DFT results

crystal & symmetry & system & functional & result \\
\hline
rhombohedral GaBa & #166 & -3% [11$\bar{2}$0] uniaxial strain & r²SCAN & lattice parameter c 27.64 Å; theoretical density 4.462 g/cm^3; average nearest-neighbor distance 2.995 Å; shortest center-to-vertex distance in the Ba coordination polyhedron 3.468 Å; longest center-to-vertex distance in the Ba coordination polyhedron 3.540 Å; average lateral strain 0.384 % \\
Ag2TeI6 & R-3 & - & rVV10 & volume 36.0 Å^3/atom \\